First-principles data

compound & symmetry & system & method & result & measured \\
\hline
tetragonal OsMo₄Ta₃Hf₄ & P4/mmm & - & r2SCAN meta-GGA & mass density 14.30 g/cm³; decomposition energy (negative if stable) 104 meV per atom; crystal binding energy relative to isolated atoms 6.81 eV atom⁻¹; electronic DOS g(EF) 1.12 per eV per atom & - \\
hexagonal MoWMg₂N₄ & P6̄m2 & temperature: 300 & r2SCAN meta-GGA & largest eigenvalue of κ_lat (r2SCAN, phonon BTE, T = 300 K) 76.51 W m-1 K-1; average LTC at 300 K excluding isotope scattering, from r2SCAN Boltzmann transport calculations 66.84 W m-1 K-1; four-phonon contribution to the total scattering rate of heat-carrying phonons at 300 K (BTE, r2SCAN) 2.1 %; Λ50 at 300 K (phonon BTE, r2SCAN) 88.6 nm; lattice thermal conductivity along the a axis at 300 K from the Boltzmann transport equation with r2SCAN 76.51 W m-1 K-1; lattice contribution to the thermal conductivity along b at 300 K (Boltzmann transport, r2SCAN meta-GGA) 76.51 W m-1 K-1 & - \\
Sr4La4Al5TaSi2O24 & P-42m & - & r2SCAN meta-GGA & net magnetic moment μ 0.00 μB/atom & - \\
β-GaO₂H & - & - & r²SCAN+rVV10 & calculated Eg 4.16 eV & GaO2H (α, Pnma): optical gap = 5.27 eV (direct allowed transition, sol-gel dip-coated film on quartz, UV-VIS absorption) \\